Computed values

tetragonal NaAlSe2 (sodium aluminum selenide) in No. 122, (1 1 0) surface plane, slab thickness = 11.7 Å / rev-vdW-DF2 / calculated band gap 2.50 eV
orthorhombic intermetallic Zr2Co2Sn in No. 65, (1 0 0) surface plane, slab thickness = 3.9 Å / rev-vdW-DF2 / work function 4.00 eV